CoFeC4 (space group R-3m)
functional: PET-OMat-S (machine-learned potential)
enthalpy of formation: 1.6 eV atom⁻¹

monoclinic CdO₈W₂Zn (space group P2), -0.8% biaxial strain in the (100) plane
functional: DFT-PBEsol
mean atomic volume: 12 A^3/atom

tetragonal PbS₅Sn₄ (space group I4/mmm), +2% uniaxial strain along [110]
functional: MACE-MPA-0 (machine-learned potential)
mean atomic volume: 26 A^3/atom

monoclinic Al₂As₃Ga₂N (space group Pm)
functional: vdW-DF-cx
remark: doubtful: it includes the strain energy of another functional's geometry
enthalpy of formation: -0.4 eV atom⁻¹

monoclinic Cl₆CsGe₂Rb (space group Pm), +0.8% uniaxial strain along [100]
functional: DFT-PBEsol
longest Ge bond length in the first coordination shell: 2.338 Å
mean transverse normal strain: -0.249 %

tetragonal Bi₂ClLaO₄ (space group P4/mmm), +1.5% shear strain between [110] and [001]
functional: DFT-PBEsol
harmonic mean of the directional hole effective masses: 0.993 m₀
energy relative to the unstrained structure: 0.115 meV atom⁻¹
shearing stress: 0.186 GPa

InAlSb2 (space group P3m1)
functional: DFT-PBE
mean atomic volume: 33 A^3/atom

rhombohedral COTi₂ (space group R3̄m)
functional: DFT-PBEsol
density of states within about 0.2 eV of the Fermi energy: 0.414 states/eV per atom

CdO₂Sn, free-standing 2D crystal
functional: DFT-r2SCAN
remark: doubtful
EA: 3.7 eV

titanium dioxide-II, -0.5% uniaxial strain along [001]
functional: vdW-DF-C09
lowest ω_opt(Γ) (< 0 if imaginary): 154.0 cm-1

InGaNSb (space group Pmc21), -2% uniaxial strain along [001]
functional: DFT-r2SCAN
longest Sb bond length in the first coordination shell: 2.893 Å
mean transverse normal strain: 0.684 %

gallium telluride, free-standing 2D crystal, +3% biaxial strain in its plane
functional: SevenNet-l3i5+D3(BJ) (machine-learned potential)
energy relative to the unstrained structure: 13.08 meV atom⁻¹
average in-plane stress (tensile positive): 1.859 N/m

MnCl2 (space group C2/m), -3% biaxial strain in the (001) plane, other dimensions held
functional: rev-vdW-DF2
remark: doubtful
harmonic mean of the directional hole effective masses: 1.566 m₀

trigonal MoSe₂Te₂W (space group P3m1), -0.75% uniaxial strain along [11-20]
functional: DFT-HSE06
calculated bandgap energy: 0.9 eV

trigonal Bi₂Fe₂O₇Rb₂ (space group P3̄m1)
functional: PBE+U
highest spin moment of any atom: 4.180 Bohr magnetons

SnCdSe2, sheet, on the lattice of SnGeSe2
functional: DFT-HSE06
remark: doubtful: the step to a band edge, which was taken from another method's bands, may not hold here
IP: 4.3 eV